Task: estimate the DFT-HSE06 result for TiZr5 [C2/m].
Answer: volume 22 Å³/atom

Q: What does r2SCAN+D3(BJ)-ATM give for SrGaAlTe$_{2}$S$_{2}$ [Pnc2] (remark: doubtful)?
A: The hole mass (harmonic mean over directions) is 0.991 m_e.

Task: estimate the DFT-r2SCAN result for Ir3Ga2B [Pmm2].
Answer: lattice constant a 2.832 Å, lattice constant b 2.914 Å, lattice constant c 9.604 Å, density 15.23 g/cm³ and mean distance to the nearest neighbour 2.394 Å

Q: What does PBE0-1/3 give for InSiO$_{3}$ [P$\bar{3}$1m]?
A: The volume is 13 Å³/atom.

Task: estimate the PBEsol+U result for LuTiNO$_{2}$ [I2$_{1}$2$_{1}$2$_{1}$] (with the lattice vectors of LaTiNO$_{2}$).
Answer: calculated smallest direct gap 2.030 eV

Q: What does SevenNet-l3i5 (machine-learned potential) give for In$_{3}$TePS [P3m1]?
A: The bulk modulus is 54 GPa.

Q: What does DFT (LDA) give for Zr2NbAu [P4/mmm]?
A: The density of states within about 0.2 eV of the Fermi level is 1.039 states/eV per atom.

Q: What does B3PW91 give for Al$_{6}$As$_{5}$Sb [Pmm2] (with the lattice vectors of Ga$_{6}$As$_{5}$Sb)?
A: The calculated smallest direct gap is 2.005 eV.

Task: estimate the DFT-r2SCAN result for Ba$_{3}$Al$_{3}$Ge$_{2}$SbO$_{14}$ [P321] (with the lattice vectors of Ba$_{3}$Ga$_{3}$Ge$_{2}$SbO$_{14}$) (remark: without LO-TO splitting).
Answer: highest zone-center phonon 855 cm-1

Task: estimate the HISS result for In3GaSe4 [R3m] (+1.5% biaxial strain in the (0001) plane).
Answer: calculated smallest direct gap 1.124 eV

Task: estimate the SCAN+rVV10 result for Mg5InAl [P4/mmm].
Answer: formation energy 0.0 eV/atom

Task: estimate the r2SCAN+rVV10 result for Ti2ZnN [C2/m].
Answer: density of states within about 0.4 eV of the Fermi level 0.542 states/eV per atom

Task: estimate the DFT-PBEsol result for Ta$_{2}$AlC MAX phase [P6$_{3}$/mmc] (-2.4% biaxial strain parallel to (10$\bar{1}$0)).
Answer: volume 14 Å³/atom

Q: What does DFT-PBEsol give for MgCd$_{4}$S$_{2}$Se$_{3}$ [R3m] (under uniaxial strain of -4.5% in the [0001] direction)?
A: The volume is 26 Å³/atom.

Task: estimate the HISS result for Al$_{5}$P$_{2}$AsBi$_{2}$ [I$\bar{4}$m2].
Answer: bulk modulus 71 GPa

Q: What does DFT (LDA) give for AlB$_{3}$AsSb$_{3}$ [Pmm2]?
A: The calculated smallest direct gap is 0.552 eV.

Q: What does DFT-r2SCAN give for InBPAs [Pmm2]?
A: The density of states within about 0.2 eV of the Fermi level is 0.195 states/eV per atom.

Q: What does DFT-r2SCAN give for CsLuSSe [R3m]?
A: The volume is 30 Å³/atom.

Task: estimate the DFT-HSE06 result for Ba5SrSSe3Te2 [Cm] (remark: doubtful: it includes the strain energy of another functional's geometry).
Answer: energy of mixing from Ba6SSe3Te2 and Sr6SSe3Te2 in the C2/m structure 3.003 meV/atom

Task: estimate the M06 result for Li$_{2}$GaAlO$_{4}$ [I$\bar{4}$].
Answer: calculated band gap 6.7 eV

Q: What does DFT-PBEsol give for Sc2TiNbGe2 [P-4m2]?
A: The calculated band gap is 0.0 eV.

Q: What does DFT-PBEsol give for In$_{4}$AlAs$_{3}$Sb$_{2}$ [R3m]?
A: The elastic constant C33 is 97.71 GPa, the elastic constant C44 is 21.92 GPa, the Poisson's ratio (Hill average) is 0.296, the Vickers hardness (empirical estimate) is 3.658 GPa, the longitudinal speed of sound in a polycrystal is 3.949 km/s and the transverse speed of sound in a polycrystal is 2.126 km/s.

Q: What does DFT-HSE06 give for Cs$_{3}$AuO [Pm$\bar{3}$m] (remark: doubtful)?
A: The calculated band gap is 0.7 eV.

Task: estimate the DFT-PBEsol result for Sr$_{2}$CdO$_{3}$ [Immm].
Answer: electron effective mass 0.37 m_e